First-principles data

1. Co4PtNi4 (I4/mmm), (110) surface, 5.3 Å film: DFT (PBEsol) magnetization M 1.2 μ_B/atom
2. Fe3Mn (I4/mmm, No. 139): DFT (PBEsol) (remark: doubtful) magnetization M 0.1 μ_B/atom
3. Ni4Pd5(010) surface (Immm, No. 71), 8.0 Å thick film: r2SCAN meta-GGA magnetization M 0.6 μ_B/atom
4. NiRuMo, (010) film, about 8 Å thick, orientation given in the ordered crystal's axes, with cobalt in place of the outermost nickel: HSE06 hybrid DFT magnetization M 0.3 μ_B/atom
5. Ag2Pr2O5 (C2/m, No. 12): r²SCAN+SOC magnetization M 0.4 μ_B/atom
6. FeIrB (Fdd2): r²SCAN+rVV10 magnetization M 1.0 μ_B/atom
7. Pt8Cr2V(001) surface (Immm, No. 71), 5.8 Å thick film: r²SCAN+rVV10 magnetization M 0.7 μ_B/atom
8. Mo12CoIr3 (Fm-3): DFT (PBEsol) magnetization M 0.1 μ_B/atom
9. VGeO4 (I4_1md, No. 109): SCAN magnetization M 0.2 μ_B/atom
10. FeTa5 (P4/mmm, No. 123): vdW-DF-cx magnetization M 0.1 μ_B/atom
11. Al3Ni2Mn(110) surface (P4/mmm, No. 123), 4.0 Å thick film: HSE12 magnetization M 0.6 μ_B/atom
12. Mg2MnI6 (P-31m), sheet, 2 layers: LDA+U magnetization M 0.6 μ_B/atom
13. AlCo3 (Fm-3m, No. 225): DFT (PBEsol) magnetization M 1.0 μ_B/atom
14. Al6Zn6Y2Gd (Fmmm, No. 69): r2SCAN meta-GGA magnetization M 0.5 μ_B/atom
15. GaCo3Fe2 (C2/m, No. 12): DFT (PBEsol) magnetization M 1.6 μ_B/atom
16. TmNaS2 (R-3m, No. 166): HSE06 hybrid DFT magnetization M 0.5 μ_B/atom